First-principles data

| Formula | Case | Method | Remark | Pt 4f binding energy shift with respect to the same atom without the defect [eV] |
|---|---|---|---|---|
| m-HfO$_{2}$(010) between Pt(111) electrodes | Pt atom (bonded to 1 H at 1.58 Å and 9 Pt at 2.68 to 3.08 Å; bonded to the added H; in the electrode's outer plane) at H on O's site (1.7 Å into the monoclinic HfO2(010) from the electrode's outer plane) in a stack | LAK ΔSCF on r²SCAN geometries | atoms' shifts narrowly missed their lab check; one small model of the interface | 0.44 |